DFT results

1. L10 VIr (space group P4/mmm), Ru_V, 1/16 substitution: HSE06 substitution energy -0.11 eV
2. Al2 Co1 Ir2 Mn1 Ti2 (space group P-4m2), Re_Mn, 1/4 substitution: r2SCAN+rVV10 (remark: doubtful: it includes the strain energy of another functional's geometry) substitution energy -1.05 eV
3. Co1 Ni2 Pd1 (space group P-6m2), Fe_Pd, 1/9 substitution: PBEsol substitution energy -0.46 eV
4. Cu2ZnSnSe4 (space group I-42m), Ca substituting for Sn, 1 in 4: HSE06 (remark: doubtful: it includes the strain energy of another functional's geometry) substitution energy -0.59 eV
5. C15 LuRh₂, Pt_Rh, 1/16 substitution: PBEsol substitution energy -0.58 eV
6. wolframite-type MgMoO4 (space group P2/c), Ga substituting for Mg, 1 in 4: MS-B86bl (remark: doubtful: it includes the strain energy of another functional's geometry) substitution energy 3.15 eV
7. wurtzite-stannite Cu2ZnGeS4 (space group Pmn21), Te substituting for S (site 2 of 3), 1 in 16: r2SCAN substitution energy 1.27 eV
8. enargite (Cu₃AsS₄), Pd_As, 1/4 substitution: r2SCAN substitution energy 0.48 eV
9. Ag1 Cu6 In1 (space group P-6m2), Mn_Cu (site 1 of 2), 1/18 substitution: HSE06 (remark: doubtful: it includes the strain energy of another functional's geometry) substitution energy 0.09 eV
10. cubic Laves phase TiCo₂, Ge_Co, 1/16 substitution: optB86b-vdW (remark: doubtful: it includes the strain energy of another functional's geometry) substitution energy -0.61 eV
11. Sr2SnO4 (space group P42/ncm), Cd substituting for Sr, 1 in 8: N12 substitution energy 3.93 eV
12. Co4 Nb1 Ni1 (space group F-43m), Hf_Nb, 1/4 substitution: AM05 (remark: doubtful: it includes the strain energy of another functional's geometry) substitution energy -0.64 eV
13. MgScIrNi (space group F-43m), Pt substituting for Ir, 1 in 8: PET-OMat-S (machine-learned potential) substitution energy -0.72 eV
14. Al1 Ga2 In1 P4 (space group P3m1), Pb_In, 1/4 substitution: r2SCAN substitution energy 1.90 eV
15. SrAu3Zn2 (space group P6/mmm), Sn substituting for Zn, 1 in 12: PET-MAD-S 1.6 (machine-learned potential) substitution energy 0.47 eV
16. As3 Sr2 Zn2 (space group C2/m), Al_Zn (site 1 of 2), 1/12 substitution: PBEsol substitution energy 0.00 eV
17. Ti2Pt2NiCuAl2 (space group P-4m2), Ga substituting for Cu, 1 in 4: AM05 (remark: doubtful: it includes the strain energy of another functional's geometry) substitution energy 0.20 eV
18. rock-salt indium phosphide, As_P, 1/27 substitution: HSE06 (remark: doubtful: it includes the strain energy of another functional's geometry) substitution energy -0.11 eV
19. Al1 Pd5 Y1 (space group P4/mmm), Ag_Pd (12-fold site), 1/20 substitution: AM05 (remark: doubtful: it includes the strain energy of another functional's geometry) substitution energy 0.39 eV
20. La2Zn5Sn (space group P21/m), Ba substituting for La (15-fold site), 1 in 8: r2SCAN substitution energy 1.39 eV
21. Al2 Nb1 Pd9 (space group P4/mmm), Au_Pd (site 2 of 4), 1/36 substitution: PBEsol substitution energy 0.06 eV
22. Ir2 La3 Pt1 Sn3 (space group P31m), Ga_Sn, 1/9 substitution: r2SCAN+SOC (remark: doubtful: it includes the strain energy of another functional's geometry) substitution energy 0.27 eV
23. W1 Zn3 Zr4 (space group P4/mmm), Ag_Zn (next to 1 W, 5 Zn and 8 Zr), 1/12 substitution: PBEsol substitution energy 0.55 eV
24. Hf2 Mn1 Rh1 (space group P4/mmm), Cr_Mn, 1/8 substitution: r2SCAN substitution energy 0.69 eV